First-principles data

According to DFT (LDA), tetragonal VW$_{2}$TiSi$_{8}$ (space group P4/mmm, No. 123) has a DOS within ~0.4 eV of E$_{F}$ of 0.313 states/eV per atom.
At the DFT-PBEsol level, cubic SnSe$_{2}$ (tin diselenide) (space group Pa$\bar{3}$, No. 205) (remark: doubtful) shows a DOS within ~0.4 eV of E$_{F}$ of 0.447 states/eV per atom.
According to DFT (LDA), monoclinic ZrTi$_{2}$SnS$_{8}$ (space group P2/m, No. 10) has a DOS within ~0.4 eV of E$_{F}$ of 0.181 states/eV per atom.
At the DFT-PBEsol level, tetragonal CaRhN (space group P4/mmm, No. 123) shows a DOS within ~0.4 eV of E$_{F}$ of 0.469 states/eV per atom.
According to r²SCAN+rVV10, orthorhombic ZrIBr$_{2}$ (space group Ama2, No. 40) has a DOS within ~0.4 eV of E$_{F}$ of 0.558 states/eV per atom.
According to DFT-r2SCAN, orthorhombic Ca$_{2}$La$_{2}$IrRu$_{3}$Sn$_{4}$ (space group Fmm2, No. 42) has a DOS within ~0.4 eV of E$_{F}$ of 0.555 states/eV per atom, a maximum phonon frequency at Γ (simulation cell) of 218.2 cm^-1 and an energy of mixing ΔE$_{mix}$ (reference states: CaLaRu$_{2}$Sn$_{2}$ and CaLaIr$_{2}$Sn$_{2}$, both in space group P4mm) of -4.750 meV per atom.
According to SCAN+rVV10, trigonal Ru$_{3}$ZrSi$_{2}$ (space group P$\bar{3}$m1, No. 164) has a DOS within ~0.4 eV of E$_{F}$ of 0.136 states/eV per atom and an energy of mixing ΔE$_{mix}$ (reference states: RuSi and RuZr, both in space group Pm$\bar{3}$m) of -9.904 meV per atom.
At the rSCAN level, hexagonal In$_{2}$Sb (space group P6$_{3}$/mmc, No. 194) shows a DOS within ~0.4 eV of E$_{F}$ of 0.358 states/eV per atom.
According to LAK, cubic Ga$_{4}$As$_{3}$N (space group P$\bar{4}$3m, No. 215) has a DOS within ~0.4 eV of E$_{F}$ of 0.119 states/eV per atom.
According to vdW-DF-cx, Hf2SnPtSe8 (space group P2/m) (+2.4% uniaxial strain along [100]) has a DOS within ~0.4 eV of E$_{F}$ of 0.263 states/eV per atom.
According to N12, orthorhombic MgRuAl (space group Pmmm, No. 47) has a DOS within ~0.4 eV of E$_{F}$ of 0.513 states/eV per atom, a spin polarization P close to the Fermi level of -2.35 % and a max. atomic spin moment m$_{s}$ of 0.135 Bohr magnetons.
At the DFT-PBEsol level, orthorhombic V$_{2}$Cu$_{3}$Pd$_{3}$ (space group C222, No. 21) (remark: not the ground state) shows a DOS within ~0.4 eV of E$_{F}$ of 0.904 states/eV per atom, a spin polarization P close to the Fermi level of 35.56 %, a shear modulus (VRH average) of 78.58 GPa, a VRH-averaged elastic modulus E of 208.0 GPa, a maximum phonon frequency at Γ (simulation cell) of 275.8 cm^-1 and a max. atomic spin moment m$_{s}$ of 0.808 Bohr magnetons.
At the LAK level, Co2Si3Ge (space group Pn-3m) (remark: doubtful) shows a DOS within ~0.4 eV of E$_{F}$ of 0.310 states/eV per atom.
At the DFT-r2SCAN level, TiS2 (space group Pa-3) shows a DOS within ~0.4 eV of E$_{F}$ of 0.544 states/eV per atom.
According to DFT-HSE06, tetragonal Cr$_{4}$IrRh$_{3}$ (space group I4/mmm, No. 139) has a DOS within ~0.4 eV of E$_{F}$ of 0.542 states/eV per atom, a shear modulus (VRH average) of 183.0 GPa, a VRH-averaged elastic modulus E of 459.1 GPa, a maximum phonon frequency at Γ (simulation cell) of 258.9 cm^-1, a Hill-averaged Poisson ratio of 0.254 and a polycrystalline P-wave velocity of 6.858 km/s.
At the DFT-PBEsol level, tetragonal Zr$_{4}$Te$_{3}$Se (space group I4mm, No. 107) shows a DOS within ~0.4 eV of E$_{F}$ of 0.543 states/eV per atom, a shear modulus (VRH average) of 37.19 GPa, a VRH-averaged elastic modulus E of 93.78 GPa, a maximum phonon frequency at Γ (simulation cell) of 214.8 cm^-1, an energy of mixing ΔE$_{mix}$ (reference states: ZrSe and ZrTe, both in space group P4/nmm) of 15.29 meV per atom and a Hill-averaged Poisson ratio of 0.261.
At the DFT-r2SCAN level, hexagonal Fe$_{3}$Ni$_{3}$Sb$_{2}$As (space group P$\bar{6}$, No. 174) (remark: not the ground state) shows a DOS within ~0.4 eV of E$_{F}$ of 0.603 states/eV per atom, a spin polarization P close to the Fermi level of -26.29 %, a maximum phonon frequency at Γ (simulation cell) of 277.9 cm^-1 and a max. atomic spin moment m$_{s}$ of 2.919 Bohr magnetons.
At the HISS level, TaNi3 (space group Fmmm) shows a DOS within ~0.4 eV of E$_{F}$ of 0.234 states/eV per atom.
At the DFT (LDA) level, trigonal In$_{7}$Sn$_{2}$ (space group P$\bar{3}$1m, No. 162) shows a DOS within ~0.4 eV of E$_{F}$ of 0.431 states/eV per atom.
At the SCAN level, monoclinic NiCuAg$_{3}$ (space group Cm, No. 8) shows a DOS within ~0.4 eV of E$_{F}$ of 0.544 states/eV per atom.
According to DFT-PBEsol, La5YAu4Cd2 (space group I4mm) (on the lattice of La5YAu4Zn2) has a DOS within ~0.4 eV of E$_{F}$ of 0.902 states/eV per atom.
According to HISS, triclinic Ba$_{3}$Ca$_{5}$Cd$_{2}$ (space group P1, No. 1) has a DOS within ~0.4 eV of E$_{F}$ of 0.917 states/eV per atom and an energy of mixing ΔE$_{mix}$ (reference states: Ca$_{4}$Cd and Ba$_{4}$Cd, both in space group I4/m) of 25.15 meV per atom.
At the HISS level, Ni5Sn (space group Cmmm) (remark: doubtful: the cell isn't fully relaxed) shows a DOS within ~0.4 eV of E$_{F}$ of 0.251 states/eV per atom, a spin polarization P close to the Fermi level of -7.65 % and a max. atomic spin moment m$_{s}$ of 0.970 Bohr magnetons.
According to r²SCAN+rVV10, Ir2Co4AlGa5 (space group I4/mmm) has a DOS within ~0.4 eV of E$_{F}$ of 0.342 states/eV per atom, a spin polarization P close to the Fermi level of 23.56 % and a max. atomic spin moment m$_{s}$ of 0.678 Bohr magnetons.